Calculated properties

| compound | space group | theory | surface energy [J/m2] |
|---|---|---|---|
| (001)-oriented RhSnTe surface | P21/c, monoclinic | r²SCAN+rVV10 | 1.03 |